Calculated properties

HSE06@PBE gives ordered In0.5Ga0.5P (#156) (+1.2% (0001) biaxial strain) a computed band gap of 1.27 eV. Measurements on In0.5Ga0.5P (phase not stated) find a band gap of 1.83 eV (p-type).
DFT-r2SCAN gives ordered Sn0.5Si0.5O2 (#44) a density of 2.756 g/cm³, a mean distance to the nearest neighbour of 1.689 Å, a lattice constant a of 5.719 Å, a lattice constant b of 9.114 Å, a lattice constant c of 9.747 Å and a mean distance from the Sn site to its 4 nearest neighbours of 1.923 Å.
DFT-PBEsol gives AgCd (Pm-3m) a density of states within about 0.2 eV of the Fermi level of 0.244 states/eV per atom and a mean Fermi velocity of 14.73 10⁵ m/s.
DFT-PBEsol predicts that CsCl-type LiAg (Pm-3m) (remark: without LO-TO splitting) has a top optical phonon of 340 cm⁻¹.
DFT-PBEsol gives GaAlAs2 (P3m1) (-2.4% biaxial strain in the (0001) plane) a lowest optical phonon at the zone centre (negative if imaginary) of 57.95 cm⁻¹.
DFT-PBEsol predicts that CuGaW2O8 (P2) (+1.5% shear strain between [001] and [010]) has an energy relative to the unstrained cell of 0.571 meV/atom and a shear stress of 1.142 GPa.
vdW-DF-cx predicts that GaInSc2O6 (#1) (57% unlike-species pairs, P1 ordering) (remark: doubtful: it includes the strain energy of another functional's geometry) has an energy relative to the Cm order with 29% unlike pairs of -5.141 meV/atom.
vdW-DF-cx predicts that titanic chloride (#13) has a computed smallest direct gap of 2.422 eV.